Calculated properties

With HSE06-D3(BJ)//r²SCAN+rVV10, we obtain for the reaction Si2H6(g) → SiH3* + SiH3* (dissociative adsorption; SiH3 goes to the Ge atom and SiH3 to the Si atom) at neighbouring atoms of two dimers in one row (bare Si and bare Ge) on otherwise hydrogen-terminated Si(001) 2x1 surface (lateral cell area of 2.36 nm²) (remark: not checked against measurements) an adsorption energy before reaction (negative if bound) of -0.66 eV and a reaction energy relative to the separated reactants of -2.81 eV.
With HSE06-D3(BJ)//r²SCAN+rVV10 with a CCSD(T) cluster correction, we obtain for the etch step (*Si)GeH(OH)2 + HCl(g) → *SiH + GeHCl(OH)2(g) (HCl breaking the last Ge-Si back bond) on (111)-oriented silicon in which every top surface atom carries one H atom (1.15 nm² slab model) (remark: not checked against measurements) a reactant adsorption energy (negative if bound) of -0.29 eV, an energy of reaction for infinitely separated reactants and products of -0.22 eV, an adsorbed product complex energy with respect to the isolated reactants of -0.49 eV and an energy required to desorb the volatile reaction product of 0.27 eV.
With r²SCAN+rVV10, we obtain for the etch step (*O)2SiF2 + HCOOH(g) → (*O)SiF2(OCHO) + *OH (HCOOH breaking the Si-O back bond; once the site has reacted with 1 HF) on a-SiO2 surface with OH coverage of 4.1 nm⁻² (site: Si, initial bonds: F 1.57 Å, F 1.58 Å, O 1.60 Å, O 1.61 Å, bond broken: 1.61 Å, cell area: 1.45 nm²) (remark: not checked against measurements; one patch of a glass that a learned potential made; one site of one small amorphous model; the surface is metastable, as it has a lower form) a reactant adsorption energy (negative if bound) of -0.70 eV, a reaction energy from separated reactants to product of 0.08 eV and a ΔEr for the best of the sites examined (separated reactants to product) of -0.34 eV.
Calculations on the reaction H(g) + H* → H2(g) (abstraction by a radical) at a surface C atom on 4H-SiC(000-1):H (lateral cell area of 0.98 nm²) with HSE06-D3(BJ)//r²SCAN+rVV10 (remark: not checked against measurements) yield an adsorption energy before reaction (negative if bound) of 0.01 eV, an E_rxn (separated products vs. separated reactants) of -0.07 eV, a product-complex energy relative to the separated reactants (products adsorbed, not yet desorbed) of -0.16 eV and an energy needed to release the adsorbed product into the gas phase of 0.09 eV.
Calculations on the etch step CH3Cl(g) → CH3 (on 1 O) + Cl (on 2 In) (CH3Cl breaking its C-Cl bond) on bare bixbyite In2O3(111) (1.78 nm² cell) with r²SCAN+rVV10 (remark: not checked against measurements) yield a reactant adsorption energy (negative if bound) of -0.83 eV and a reaction energy from separated reactants to product of -1.98 eV.
With rev-vdW-DF2//r²SCAN+rVV10, we obtain for the reaction Si2H6(g) → Si2H5* + H* (dissociative adsorption) at the two atoms of one dimer (bare Si and bare Si) on clean Si(001)-(2×1) with one subsurface As atom just below the reaction site (lateral cell area of 2.36 nm²) (remark: not checked against measurements) an adsorption energy before reaction (negative if bound) of -0.57 eV and a reaction energy relative to the separated reactants of -2.12 eV.
Calculations on the reaction O-H* + ZnEt2 → O-ZnEt* + C2H6 (first ligand exchange) on hydroxylated anatase-phase TiO2 (001), terminal OH site density 4.7 per nm² (lateral cell area of 1.28 nm²) with r²SCAN+rVV10 (remark: not checked against measurements) yield an adsorption energy before reaction (negative if bound) of -0.73 eV, an E_rxn (separated products vs. separated reactants) of -1.85 eV, a product-complex energy relative to the separated reactants (products adsorbed, not yet desorbed) of -2.11 eV and an energy needed to release the adsorbed product into the gas phase of 0.26 eV.
With HSE06-D3(BJ)//r²SCAN+rVV10 with a ωB97M-V cluster correction, we obtain for the etch step (*Ge)2(*GeH)GeH + NH3(g) → (*Ge)2GeH(NH2) + *GeH2 (NH3 breaking the Ge-Ge dimer bond) on germanium (100) surface in the 2×1 reconstruction with one hydrogen atom at each end of every dimer (1.28 nm² slab model) (remark: not checked against measurements) a reactant adsorption energy (negative if bound) of -0.22 eV and a reaction energy from separated reactants to product of 0.27 eV.